crystal; symmetry; system; functional; remark; result
ZrO2 in the tetragonal P42/nmc phase with 6.25% barium and 12.5% tantalum substitution on the cation sublattice; -; cell and ions relaxed to zero stress, single Zr26Ta4Ba2O64 SQS cell; LDA; "not checked against measurements; the tetragonal cell is distorted, and is tetragonal only on average"; "shortest axis of the pseudocubic unit cell 5.100 Å; intermediate edge length of the pseudocubic cell 5.129 Å; largest pseudocubic lattice parameter 5.133 Å"
monoclinic hafnium oxide; -; defect pair of tin at the hafnium position and tantalum at the hafnium position (Sn_Hf–Ta_Hf), charge 0, spin 1/2, about C1 symmetry, nucleus: O with 1 Ta at 2.10 Å, 2 Hf at 2.14 to 2.23 Å and 1 Sn at 2.41 Å, 2.41 Å from the atom with the most spin; r2SCAN on HSE06 geometries; "this charge is never the stable one; the sign means little, as η is near 1"; ¹⁷O nuclear quadrupole coupling e²Qq/h 1.00 MHz
monoclinic gallium oxide; -; defect pair of calcium at the gallium position and a native gallium interstitial (Ca_Ga–Ga_i), charge 0, on the Ga site with 6 O at 1.94 to 2.07 Å, atom: Ca with 6 O at 2.17 to 2.32 Å, part of the defect; r2SCAN ΔSCF; such values missed their lab check, which had only other elements; "Ca 2p core-level shift with respect to Ca_Ga in the -1 charge state 0.58 eV; Ca 2p BE shift due to initial-state effects, relative to the Ca-on-Ga defect at q = -1 0.58 eV; Ca 2p XPS shift due to final-state effects (referenced to calcium substituting for gallium in the -1 charge state) 0.00 eV"
amorphous Ga-Zn-O with Ga:Zn = 2:1; -; "Zn atom (bonded to 4 O; 3.97 Å from the defect) at interstitial H (charge -1; as H on metal; nearest metals Ga at 1.6 Å, Zn at 1.8 Å, Zn at 3.0 Å, Ga at 3.4 Å and Ga at 3.4 Å)"; LAK on r2SCAN geometries; "such values missed their lab check; a learned potential made the glass; usually not the lowest form at this charge"; QCC C_Q for Zn-67 18.3 MHz
reaction NiCp(NO)* → Ni(Cp)* + NO* on Al-terminated NiAl(100); -; -; RPBE//rev-vdW-DF2; "an adsorbate's ring lies on the surface, and has nearly left its metal; it probably has a faster way to split; no saddle, as the path falls straight to the products"; forward barrier on the proposed reaction coordinate, measured from the adsorbed reactant 0.08 eV
non-crystalline In–Ga–Zn oxide with [In]:[Ga]:[Zn] = 3:1:1; -; In atom (bonded to 6 O at 2.05 to 2.36 Å), defect-free quenched configuration #7; LAK on r2SCAN geometries; "such values missed their lab check, which had only other elements; a learned potential made the glass"; nuclear quadrupole interaction constant C_Q(¹¹⁵In) 283 MHz
amorphous In-Zn-O with In:Zn = 1:3; -; "In atom (with a share of the trapped electrons; neighbours O at 2.21, 2.23, 2.27 and 2.42 Å; nearest metal Zn at 2.75 Å; 1.99 Å from the defect) at an O vacancy holding one H (charge -1; as H on metal; the missing O was bonded to 1 In and 3 Zn; nearest metals Zn at 1.3 Å, In at 2.0 Å, Zn at 2.1 Å, Zn at 2.3 Å and Zn at 3.1 Å)"; r2SCAN; "not checked against measurements; a learned potential made the glass; it may ionize in a larger cell; metals trap two of the electrons, and in HSE06 such forms are almost never as stable as charge +1; without the cell's charged background, about 0.2 eV higher per unit of positive charge; with the core hole its sign may differ"; "initial-state In 1s binding energy relative to the average for indium in the defect-free film 0.35 eV; change in the atom's initial-state In 1s binding energy on introducing the defect 0.16 eV"
insertion Ta(CH3)3Cl2(g) + SiCl2(g) → Ta(SiCl3)(CH3)3Cl(g); -; -; PBE0-D3(BJ)//ωB97X-D3(BJ); the same calculation in ωB97M-V missed its lab check on transition metals' reaction enthalpies; ΔH_rxn at 298 K -96.7 kJ/mol
alpha-alumina; R-3c, no. 167; defect pair of carbon at the aluminum position and magnesium at the aluminum position (C_Al–Mg_Al), +2 charge state, S = 1, near-C1 symmetry; PBEsol on HSE06 geometries; -; "total spin population on the Al atoms -0.01 electrons; total spin population on the C atoms 0.00 electrons; total spin population on the Mg atoms 0.00 electrons; total spin population on the O atoms 2.01 electrons"
the gas-phase ligand exchange AlF3 + SiCl(CH3)3 → AlClF2 + SiF(CH3)3; -; -; PBE0-D3(BJ)//ωB97X-D3(BJ); "not checked against measurements; the saddle lies below the separated products"; enthalpy of activation at 298 K (singlet pathway, from separated reactants) -23.3 kJ/mol
adsorbate-free RuAl(110); -; ordered monolayer of the phosphonic acid C8H19O3P (R-PO(OH)2 → RPO3* + H2, R = octyl), molecular coverage 3.19 nm⁻², 2 per periodic cell; rev-vdW-DF2; "r2SCAN+rVV10's magnetism here may be an artefact; the molecules pull a cation off the surface, and may etch it"; "number of gauche torsions along the tails, N_g 0 per cell; average number of bonds to the surface 3.5 per molecule; average length of the bonds between the molecule's oxygen and surface aluminum 1.83 Å; O(molecule)–Ru(surface) bond length 2.24 Å"
wurtzite ZnO; P63mc; Ag on Zn's site next to interstitial H, in its lowest form at each charge; DD-r2SCAN; not checked against measurements; "relaxation volume in charge state 0 12.4 Å3; rate of change of formation energy with (001) in-plane biaxial tensile strain at charge 0 -117 meV/%; strain derivative of the defect formation energy for uniaxial stress along [100] (tensile strain positive), charge state 0, minimum over defect orientations -32 meV/%; strain sensitivity of the defect formation energy under [100] uniaxial tensile stress, signed maximum over orientations (q = 0) -32 meV/%"
gaseous TaCl4(hfac); -; name: tetrachloro(hexafluoroacetylacetonato)tantalum; binary-encounter-Bethe (BEB) theory on G0W0 levels//ωB97X-D3(BJ); not checked against measurements; "electron-impact total ionization cross section (TICS) at 12 eV 0.277 Å²; electron-impact total ionization cross section (TICS) at 15 eV 2.98 Å²; electron-impact total ionization cross section (TICS) at 20 eV 9.33 Å²; electron-impact total ionization cross section (TICS) at 30 eV 20.1 Å²; electron-impact total ionization cross section (TICS) at 50 eV 30.5 Å²; electron-impact total ionization cross section (TICS) at 70 eV 33.8 Å²"
4H-silicon carbide; P63mc, no. 186; scandium at the silicon position (Sc_Si), 4H polytype, charge -1, on the Si site with 4 C at 1.88 to 1.89 Å, atom: C with 3 Si at 1.82 to 1.83 Å and 1 Sc at 2.11 Å, 2.1 Å from the defect; PBEsol ΔSCF on r2SCAN geometries; such values missed their lab check; "ΔE_B(C 1s) relative to the same site in the perfect lattice -1.33 eV; C 1s core-level binding energy shift relative to the average over C sites in the perfect crystal -1.36 eV"
bare GaN(10-10); -; ordered monolayer of the carboxylic acid C13H26O2 (R-COOH → RCOO* + H*, R = dodecyl, H* on a surface anion), 3.04 molecules per nm², 1 per cell; rev-vdW-DF2; "this kind of calculation missed its lab check; such tilts were far too large"; polar angle of the tail axis measured from the substrate normal 57 degrees
ordered Hf0.5Zr0.5O2; Pc, no. 7; defect pair of scandium at the hafnium position and tantalum at the hafnium position (Sc_Hf–Ta_Hf), 0 charge state, polar o-phase, Hf and Zr ordered on alternate (001) planes; r2SCAN; such values missed their lab check; "initial-state O 1s core-level binding energy shift relative to the pristine crystal for an atom 1.2 Å from the defect center -0.04 eV; initial-state O 1s core-level binding energy shift relative to the pristine crystal for an atom 1.3 Å from the defect center 0.23 eV; initial-state O 1s core-level binding energy shift relative to the pristine crystal for an atom 2.3 Å from the defect center 0.26 eV; initial-state O 1s core-level binding energy shift relative to the pristine crystal for an atom 2.7 Å from the defect center -0.23 eV; initial-state ΔBE(O 1s) w.r.t. perfect crystal (one atom at r = 2.9 Å from defect center, 3rd highest value of 3 site types at this r) -0.22 eV; initial-state O 1s core-level binding energy shift relative to the pristine crystal for an atom 2.9 Å from the defect center (2nd highest value among 3 inequivalent site types at that distance) -0.16 eV"